Task: estimate the PET-OMat-S+D3(BJ) (machine-learned potential) result for an isolated sheet of ordered W$_{0.5}$Mo$_{0.5}$Te$_{2}$.
Answer: average two-dimensional elastic modulus E$_{2D}$ 79.29 N/m

Task: estimate the PBEsol result for an isolated sheet of Bi1 S3 Sb1.
Answer: average two-dimensional elastic modulus E$_{2D}$ 71.79 N/m

Task: estimate the r2SCAN result for an isolated sheet of ordered In$_{0.5}$Ga$_{0.5}$S.
Answer: average two-dimensional elastic modulus E$_{2D}$ 70.71 N/m

Q: What does LDA give for a sheet of Pb2SSe?
A: The average two-dimensional elastic modulus E$_{2D}$ is 43.00 N/m.

Task: estimate the PBE result for an isolated sheet of Se2 W1.
Answer: average two-dimensional elastic modulus E$_{2D}$ 115.9 N/m

Task: estimate the PBE result for an isolated sheet of Mo1 S2.
Answer: average two-dimensional elastic modulus E$_{2D}$ 124.6 N/m

Task: estimate the PBEsol result for an isolated sheet of Bi1 Sb1 Se1 Te2.
Answer: average two-dimensional elastic modulus E$_{2D}$ 61.54 N/m

Q: What does SevenNet-0 (machine-learned potential) give for an isolated sheet of Ge1 Se1?
A: The average two-dimensional elastic modulus E$_{2D}$ is 17.53 N/m.

Task: estimate the PBE result for a sheet of CdCl2.
Answer: average two-dimensional elastic modulus E$_{2D}$ 24.07 N/m

Task: estimate the LDA result for an isolated sheet of Se1 Te1 W1.
Answer: average two-dimensional elastic modulus E$_{2D}$ 111.9 N/m

Task: estimate the PET-OMat-S (machine-learned potential) result for an isolated sheet of Ga1 Ge1 Te1.
Answer: average two-dimensional elastic modulus E$_{2D}$ 89.58 N/m

Q: What does PBE+D4 give for an isolated sheet of B1 N1?
A: The average two-dimensional elastic modulus E$_{2D}$ is 278.4 N/m.

Task: estimate the PET-OMAD-S+D3(BJ) (machine-learned potential) result for an isolated sheet of In1 Te1.
Answer: average two-dimensional elastic modulus E$_{2D}$ 43.19 N/m

Task: estimate the PBE result for an isolated sheet of S2 Ti1.
Answer: average two-dimensional elastic modulus E$_{2D}$ 73.86 N/m

Q: What does LDA give for an isolated sheet of Bi1 Sb1 Te3?
A: The average two-dimensional elastic modulus E$_{2D}$ is 59.99 N/m.

Task: estimate the PET-OMAD-S (machine-learned potential) result for a sheet of WTe2.
Answer: average two-dimensional elastic modulus E$_{2D}$ 89.71 N/m